Calculated properties

Calculations on the Li_Al–Ga_Al center in wurtzite aluminium nitride (charge -1, spin 1/2, about Cs symmetry, nucleus: Al with 4 N at 1.87 to 1.91 Å, 1.88 Å from the atom with the most spin, mean of 2 alike) with HSE06 (remark: the isotropic part lacks core polarization) yield a smallest-magnitude principal component of A(²⁷Al) of -25.2 MHz, an intermediate-magnitude principal component of A(²⁷Al) of -28.0 MHz and an aluminum-27 A-tensor principal value with the largest magnitude of -28.8 MHz.